Simulation summary

trigonal SnNbS4 [P3m1, #156], Cr_Nb defect, 1 in 4 by DFT (LDA) => density of electronic states g(E) within roughly 0.4 eV on either side of the Fermi level 0.277 states/eV per atom, spin polarisation near the Fermi level -0.47 %, cell spin magnetic moment 2.734 μB, maximum local spin moment 2.453 μB
rhombohedral ordered Cs0.5Rb0.5I [R-3m, #166], (11-20) face, 8.1 Å film by DFT-PBE => surface energy σ 0.15 J/m^2
trigonal Cs2AgGaCl6 [P-3m1, #164] by MACE-MPA-0 (machine-learned potential) => formation enthalpy -1.48 eV per atom
ZnCdO2 [P-4m2] by AM05 => ω_max(Γ) of the simulation cell 521.8 cm^-1, formation energy referenced to the F-43m phases of ZnO and CdO 24.60 meV atom⁻¹
tetragonal Zr2CN [P4/mmm, #123], S_N defect, 1 in 8 by DFT-PBE => density of electronic states g(E) within roughly 0.4 eV on either side of the Fermi level 0.262 states/eV per atom
rhombohedral NaBiTe2 [R-3m, #166], (11-20) face, 9.0 Å film by DFT-PBE => conduction band minimum below the vacuum level 3.67 eV
monoclinic ordered Hf0.5Ti0.5Si [P21/m, #11], (010) face, 9.3 Å film by MACE-MPA-0 (machine-learned potential) => surface energy σ 1.86 J/m^2
SnTi2O6 [C2] by MACE-MPA-0 (machine-learned potential) => atomic volume 19.9 Å3/atom
cubic ordered Al0.75In0.25 [Pm-3m, #221] by DFT-PBE => atomic volume 19.3 Å3/atom
rhombohedral SnBiSbTe4 [R3m, #160], two-dimensional (2D) nanosheet, 2 layers by optB88-vdW (remark: doubtful) => ionization potential (IP) 4.81 eV
monoclinic HfZrCN [P21/m, #11], (010) face, 9.7 Å film by DFT-PBEsol => density of electronic states g(E) within roughly 0.2 eV on either side of the Fermi level 0.379 states/eV per atom
InBi [P4/nmm], (001) surface, 9.7 Å film by PET-OMAD-S (machine-learned potential) => surface energy σ 0.23 J/m^2
tetragonal CoAl3 [P4/mmm, #123], Au_Co defect, 1 in 8 by DFT-PBEsol => energy of substitution 0.89 eV
monoclinic Ag3Cu5O4 [Cm, #8], Pb_Cu defect (site 1 of 4), 20% Pb by DFT (LDA) => calculated ε(lowest unoccupied) − ε(highest occupied) 0.000 eV
monoclinic IrCoSi2 [P21, #4], (001) face, 4.6 Å film by DFT-PBE => surface energy σ 1.46 J/m^2
trigonal Co3NiAg4Cu8 [P3m1, #156] by PET-OMat-S (machine-learned potential) => formation enthalpy 0.21 eV per atom
Cs2Tl2Cl3F3 [R3m] by DFT-PBE => direction-averaged hole mass mh (harmonic mean) 1.081 m_e
orthorhombic TiNiSi, (010) face, 3.7 Å film by DFT-PBE => calculated Eg 0.00 eV
trigonal Hf3TiAl2C2 [P3m1, #156] by DFT-PBEsol => density of electronic states g(E) within roughly 0.4 eV on either side of the Fermi level 0.345 states/eV per atom
monoclinic ordered Sn0.5Ge0.5Te [Cm, #8], (010) face, 8.6 Å film by DFT-PBEsol => conduction band minimum below the vacuum level 4.07 eV
tetragonal Pb2ZnO3 [P4mm, #99], Tl_Pb defect (site 1 of 4), 12.5% Tl by DFT (LDA) (remark: doubtful) => calculated widest DOS gap near the Fermi level EF 1.457 eV
monoclinic ordered Sb2Se1.5Te1.5 [C2/m, #12] by DFT-PBE => shortest nearest-neighbor distance 2.781 angstrom
PbIBr, two-dimensional (2D) nanosheet by DFT-PBE => ω_max(Γ) of the simulation cell 126.5 cm^-1
orthorhombic HfTiCSi [Pmc21, #26], (010) face, 4.8 Å film by DFT-PBE => average distance from each atom to its closest neighbor 2.251 angstrom, extent of the slab's atomic coordinates along the surface normal 3.777 angstrom, shortest nearest-neighbor distance 2.186 angstrom
CrB-type TaB, (001) face, 9.4 Å film by DFT-PBEsol => average distance from each atom to its closest neighbor 2.072 angstrom, extent of the slab's atomic coordinates along the surface normal 7.709 angstrom, shortest nearest-neighbor distance 1.792 angstrom
trigonal WTiMoS6 [P3m1, #156], neutral Mo_Ti defect, 36-atom cell by rev-vdW-DF2 (remark: doubtful: the average over energy may be far from the value at the Fermi level itself, and can even change the other way) => density of electronic states g(E) within roughly 0.4 eV on either side of the Fermi level 0.236 states/eV per atom
cubic Au3Cu [Pm-3m, #221], Pt_Cu defect, 1 in 8 by DFT-PBEsol => density of electronic states g(E) within roughly 0.4 eV on either side of the Fermi level 0.308 states/eV per atom
trigonal ordered Ga0.5Al0.5As [P3m1, #156], (11-20) face, 10.0 Å film by DFT-PBEsol => average distance from each atom to its closest neighbor 2.440 angstrom, extent of the slab's atomic coordinates along the surface normal 8.440 angstrom, shortest nearest-neighbor distance 2.405 angstrom
orthorhombic MgTiGeO5 [Amm2, #38] by PBE0 => calculated widest DOS gap near the Fermi level EF 5.178 eV, calculated ε(lowest unoccupied) − ε(highest occupied) 5.178 eV
InGaAl4P6 [C222] by DFT-r2SCAN (remark: doubtful) => effective mass of electrons 0.36 m_e
Au2WS4 [P-42m], sheet, 1 layer by PBE+D3(BJ) => average distance from each atom to its closest neighbor 2.332 angstrom, thickness between the outermost atoms 2.833 angstrom, unit-cell parameter a 5.729 angstrom
tetragonal Pb4Sn4S4Te3Se [I4/mmm, #139] by PET-OMAD-S (machine-learned potential) (remark: doubtful: the cell and its end members may not have kept one structure) => formation energy referenced to the P4/mmm phases of PbSnSSe and PbSnSTe 1.128 meV atom⁻¹